Simulation summary

| compound | space group | theory | result |
|---|---|---|---|
| hexagonal Ta3Si2N6 | P63/mmc | r²SCAN | crystal density 9.58 g/cm³; energy relative to competing phases 73 meV/atom; crystal binding energy relative to isolated atoms 6.87 eV atom⁻¹; Fermi-level density of states 0.32 per eV per atom |
| cubic CsBaSr2 | Fm-3m | r²SCAN+rVV10 | crystal density 2.75 g/cm³; energy relative to competing phases 188 meV/atom; crystal binding energy relative to isolated atoms 1.55 eV atom⁻¹; Fermi-level density of states 1.16 per eV per atom |
| monoclinic OsPtP4 | P21 | r²SCAN | crystal density 9.06 g/cm³; energy relative to competing phases 68 meV/atom; crystal binding energy relative to isolated atoms 5.18 eV atom⁻¹ |
| orthorhombic NdHf3S6 | Cmcm | r²SCAN+rVV10 | crystal density 6.47 g/cm³; energy relative to competing phases 50 meV/atom; Fermi-level density of states 0.43 per eV per atom |